Calculations on monoclinic NbTaO5 in Cm with rSCAN (remark: doubtful: it includes the strain energy of another functional's geometry) yield an enthalpy of mixing ΔH_mix from the C2/m end members Ta2O5 and Nb2O5 of 2.630 meV atom⁻¹.
Calculations on a two-dimensional structure of trigonal HfSeTe in P3m1 (3-layer) with LDA+SOC (remark: doubtful) yield a workfunction of 4.98 eV.
Calculations on neutral V_Ti in tetragonal ordered Hf0.5Ti0.5N in P4/mmm (32-atom supercell, referenced to the pure elements) with r²SCAN (remark: doubtful: it includes the strain energy of another functional's geometry) yield an E_form of 2.09 eV.
With GGA-PBEsol, we obtain for the (010) facet of monoclinic ordered W0.5Mo0.5Si2 in P21/m (film 4.5 angstroms in thickness) an average nearest-neighbor distance of 2.527 Å, a slab thickness between the outermost nuclei of 2.659 Å and a shortest nearest-neighbor distance of 2.506 Å.
With GGA-PBEsol, we obtain for a thin (110)-oriented layer of ZnGeAs2 (zinc germanium diarsenide) (film thickness ~8 Å) an EA of 4.58 eV.
With BLYP, we obtain for a two-dimensional structure of orthorhombic ordered W0.5Mo0.5Se2 in Pmmn (4-layer) an ionization potential of 4.67 eV.
Calculations on B-phase vanadium(IV) oxide with GGA-PBE yield a density of states within about 0.4 eV of the Fermi energy of 0.413 states/eV per atom, a spin polarisation in the vicinity of the Fermi level of 92.31 % and a largest single-site spin moment (m_max) of 0.895 μB.
Calculations on N substituting for O (next to 1 W) in WMoO6 in P4mm (16.7% N) with LDA yield a total spin moment per cell of 1 μB and a largest single-site spin moment (m_max) of 0.505 μB.
Calculations on cubic Zn4SO3 in Pm-3m with PET-OMAD-S (machine-learned potential) (remark: doubtful: the cell and its end members may not have kept one structure) yield an enthalpy of mixing ΔH_mix from the Fm-3m end members ZnO and ZnS of 189.0 meV atom⁻¹.
With GGA-PBEsol, we obtain for Hf6C5 in C2/m (remark: doubtful: it includes the strain energy of another functional's geometry) a formation energy per atom of -1.02 eV per atom.
Calculations on the (001) surface of Ta2NbSi6 in C222 (6.6 Å film) with GGA-PBEsol yield a workfunction of 4.25 eV.
With GGA-PBEsol, we obtain for the (100) facet of monoclinic ordered PbSe0.6Te0.4 in C2/m (film 6.4 angstroms in thickness) an ionization potential of 4.70 eV.
With SevenNet-0+D3(BJ) (machine-learned potential), we obtain for orthorhombic ordered Si0.5Ge0.5O2 in Pnc2 a mean atomic volume of 8.5 Å³/atom.
With rev-vdW-DF2, we obtain for tetragonal PbSnIn2 in I-42d a density of states within about 0.4 eV of the Fermi energy of 0.533 states/eV per atom.
Calculations on Te substituting for Sb in CuAu-ordered Ga2AsSb in P-4m2 (1 in 8) with MACE-MPA-0 (machine-learned potential) yield a ΔE_sub of -0.24 eV.
Calculations on tetragonal InSc2Y2N5 in I4/mmm with GGA-PBE yield a formation energy per atom of -1.35 eV per atom.
Calculations on neutral V_N (site 5 of 6) in monoclinic Al4GaInN6 in Cm (supercell size: 36 atoms) with GGA-PBE yield an average nearest-neighbor outward relaxation at the defect site of -0.066 Å and a largest displacement magnitude among host-lattice atoms of 0.271 Å.
Calculations on the (11-20) facet of rhombohedral Ga4P2AsSb in R3m (film 10.2 angstroms in thickness) with MACE-MPA-0 (machine-learned potential) yield a surface formation energy of 0.51 J m⁻².
Calculations on monoclinic Nb2SeS3Br4 in Cm with r²SCAN+D3(BJ) yield a lattice parameter along the a axis of 6.624 Å, a unit cell dimension b of 11.46 Å, a c-axis lattice parameter of 6.895 Å, a density ρ of 4.599 g/cm^3, an average nearest-neighbor distance of 2.426 Å and a conventional unit cell angle β of 110.1 °.
Calculations on the (11-20) facet of trigonal NiCoRu in P3m1 (film 3.9 angstroms in thickness) with GGA-PBEsol (remark: doubtful: it includes the strain energy of another functional's geometry) yield a surface formation energy of 2.80 J m⁻².
Calculations on 1T-titanium(IV) selenide in P-3m1 with GGA-PBEsol yield a density of states within about 0.2 eV of the Fermi energy of 0.319 states/eV per atom and a mean carrier speed at the Fermi energy of 4.284 10⁵ m/s.
With GGA-PBEsol, we obtain for the (10-10) surface of SnGe in P63mc (7.5 Å film, hydrogen-capped) an ionization potential of 4.50 eV.
With GGA-PBE, we obtain for Cd_Ga in trigonal ordered Ga0.5Al0.5N in P3m1 (1 out of 9) a total spin moment per cell of 0.928 μB and a largest single-site spin moment (m_max) of 0.134 μB.
With HSE, we obtain for a neutral Ge-on-Mg antisite (site 2 of 2) in Mg2GeSiN4 in Pc (32-atom cell) (remark: doubtful) a calculated largest gap near E_F of 2.645 eV.
Calculations on neutral V_Ga (site 2 of 4) in orthorhombic Ga6SbBi5 in Pmm2 (24-atom supercell, referenced to the pure elements) with r²SCAN yield an E_form of 1.49 eV.
With GGA-PBE, we obtain for the (010) facet of monoclinic Al4P2AsSb in Cm (film 4.1 angstroms in thickness) an EA of 3.69 eV.
Calculations on monoclinic GaSc3In2N6 in Cm with rSCAN (remark: doubtful: it includes the strain energy of another functional's geometry) yield an enthalpy of mixing ΔH_mix from the Cm end members InGa2N3 and InSc2N3 of 57.95 meV atom⁻¹.
Calculations on the (010) facet of MnP-type cobalt monoarsenide (film 7.0 angstroms in thickness) with GGA-PBE yield a net spin moment of 0.08 Bohr magnetons per atom.
Calculations on the (001) facet of monoclinic Ni2CoFe2Mn in P2/m (film 6.1 angstroms in thickness) with WC (remark: doubtful: it includes the strain energy of another functional's geometry) yield a surface formation energy of 2.43 J m⁻².
With r²SCAN, we obtain for the (110) facet of InP (indium monophosphide) (film 6.3 angstroms in thickness) (remark: doubtful: it includes the strain energy of another functional's geometry) a surface formation energy of 0.77 J m⁻². Experiment gives it a surface energy of 0.86 J/m² (single crystal, (110) face, indentation bend fracture).
Calculations on a neutral Hf vacancy (next to 4 I and 4 Si) in Hf2Si2PI in P4mm (24-atom cell, from the pure elements) with GGA-PBE (remark: doubtful: it includes the strain energy of another functional's geometry) yield an E_form of 1.62 eV.
With PET-MAD-S 1.6 (machine-learned potential), we obtain for hexagonal NbNaSeS in P-6m2 a K_0 of 71 GPa.